| Formula | Symmetry | Functional | Result | observed |
|---|---|---|---|---|
| TlFeO2 | P2_1, #4 | r2SCAN+U | shear modulus 18 GPa; Young's modulus 45 GPa | - |
| CrRu2Rh2 | Cmcm | r²SCAN | shear modulus 153 GPa; Young's modulus 381 GPa | - |
| Co(H2PO2)Cl·H2O | Pbca, #61 | r2SCAN+U+rVV10 | shear modulus 11 GPa; Young's modulus 28 GPa | - |
| Rb3Cu2Cl9 | R-3c, #167 | r²SCAN | shear modulus 6 GPa; Young's modulus 16 GPa | - |
| Li3Fe(O2)3 | P6_322, #182 | r2SCAN+U | shear modulus 36 GPa; Young's modulus 94 GPa | - |
| Co6Al19 | C2/m, #12 | r²SCAN | shear modulus 71 GPa; Young's modulus 181 GPa | - |
| ScPdB | Pmmm | r²SCAN | shear modulus 80 GPa; Young's modulus 205 GPa | - |
| Mo2TcNi3Si3 | Pnma, #62 | r²SCAN | shear modulus 95.5 GPa; Young's modulus 254 GPa | - |
| Cd3InCr8AsSe3S12 | Pm, #6 | r²SCAN | shear modulus 34 GPa | - |
| Zr2Nb6Mn9Be2 | P-6m2 | r²SCAN | shear modulus 85 GPa; Young's modulus 199 GPa | - |
| orthorhombic PbF2 | - | r²SCAN | shear modulus 17 GPa; Young's modulus 46 GPa | PbF2 (phase not stated): shear modulus 22.4 GPa; PbF2 (β, Fm-3m): Young's modulus 60.6 GPa |
| Ti2Fe3P | P6_3/mmc, #194 | r²SCAN | shear modulus 106 GPa; Young's modulus 258 GPa | - |
| TaNi9Ga2 | P4/mmm | r²SCAN | shear modulus 100 GPa; Young's modulus 260 GPa | - |
| Co2GeS4 | I-4, #82 | r²SCAN | shear modulus 31 GPa; Young's modulus 78 GPa | - |
| Ba3Nb2Mo2O12 | Ama2 | PBEsol | shear modulus 113 GPa; Young's modulus 285 GPa | - |
| Ta9Ir2Cu | P-3c1, #165 | r²SCAN | shear modulus 115 GPa; Young's modulus 296 GPa | - |
| FeTiO3F | Pc, #7 | r2SCAN+U | shear modulus 77 GPa; Young's modulus 202 GPa | - |
| LiFeAlH6 | P312, #149 | r²SCAN | shear modulus 19 GPa; Young's modulus 48 GPa | - |
| La2Pt5Bi | P-3m1, #164 | r²SCAN | shear modulus 24 GPa; Young's modulus 64 GPa | - |
| MgBePN3 | Cc, #9 | r²SCAN | shear modulus 130 GPa; Young's modulus 319 GPa | - |
| MgZnBe4N4 | P2/m | r²SCAN | shear modulus 140 GPa; Young's modulus 342 GPa | - |
| CaCd2Br6 | P-31m, #162 | r²SCAN | shear modulus 12 GPa; Young's modulus 33 GPa | - |
| Y2O2(CN2) | Fmmm, #69 | r²SCAN | shear modulus 22 GPa; Young's modulus 63 GPa | - |
| RaMn2N2 | Pnma, #62 | r²SCAN | shear modulus 36 GPa; Young's modulus 92 GPa | - |